First-principles data

Compound & Symmetry & Method & Distance to the next valence band [eV] \\
\hline
K2GeS6O21 & P-3 & r2SCAN & 0.00 \\